Within r²SCAN on HSE06 geometries, the vacancy–W complex (V_{Hf}–W_{Hf}) in HfZrO₄ (Pc, monoclinic) (polar orthorhombic phase, Hf and Zr in alternate (001) planes, charge -3, spin 1/2, about C1 symmetry, nucleus: W with 7 O at 1.82 to 2.32 Å, part of the defect and with the most spin) (remark: transition-metal guests' couplings missed their lab check; the orbital term is left out, and may be large; the isotropic part lacks core polarization; in a test radical the isotropic part was over 25% off the all-electron value) is found to have an axial ¹⁸³W hyperfine coupling b (A∥ = a + 2b) of 29.3 MHz.